DFT results

When MoOCl4 adsorbed on a full inhibitor layer of butylphosphonic acid (bound by BuPO3H2 + OH* → PC4H10O3* + H2O; 3.4 per nm²), less one molecule per cell, on amorphous SiO2 surface with an OH density of 4.1 nm⁻² (1.45 nm² cell) is calculated with transition-state theory on r2SCAN+rVV10 (remark: not checked against measurements; one patch of a glass that a learned potential made; the slab has a lower form; with estimated vibrations), the Arrhenius activation energy Ea,des for desorption of the intact molecule, T = 400 °C is 1.35 eV, the log10(A_des / s⁻¹) for molecular desorption at 400 °C is 18.1, the log10 of the rate constant for non-dissociative desorption in s⁻¹ at 250 °C is 5.0, the log10 of the rate constant for non-dissociative desorption in s⁻¹ at 400 °C is 8.0 and the log10 of the rate constant for non-dissociative desorption in s⁻¹ at 550 °C is 9.8.